Calculated properties

DFT-PBE gives Ti2HgC2 (P4mm) (+0.75% uniaxial strain parallel to [110]) an average Poisson strain of -0.160 %.

DFT-PBE gives L11 NiCu (R-3m) (remark: doubtful) a DOS within ~0.2 eV of EF of 0.840 states/eV per atom.

PBE+U gives CuCrPbO4 (C2/m) a net spin moment of 0.00 μB/atom.

optB88-vdW gives δ′-Ti2N (I41/amd) (-1.5% biaxial strain in the (001) plane) a total DOS at the Fermi energy of 0.374 states/eV per atom.

DFT-r2SCAN predicts that CuZnAlSb2 (Pmmm) has a volume of 21.4 A^3/atom.

r²SCAN0 predicts that ceria (CeO2) (Fm-3m) (+1% biaxial strain in the (111) plane) has a calculated VBM–CBM gap of 4.57 eV. Measurements on unstrained CeO2 (Fm-3m) find a band gap of 3.2 eV (approximate value).

DFT-PBEsol gives a 2D sheet of Pt3Se4Te2 (biaxially strained in plane by +1%) a calculated VBM–CBM gap of 0.00 eV.

DFT-r2SCAN predicts that KCdI3 (Pm-3m) (in the KGeI3 lattice) has a mean nearest-neighbour distance of 3.178 Å and an average distance from the Cd site to its 6 nearest neighbors of 2.935 Å.